Al2B3N5 in R3m (+3% uniaxial strain along [0001]) was studied in PBE, where its hole mass (harmonic mean over directions) equals 1.071 m_e.